r²SCAN+U, with HSE06's ε∞ gives triclinic copper metavanadate in P-1 a wavenumber of the highest vibrational mode at the Brillouin zone center with TO–LO splitting of 1018 cm-1.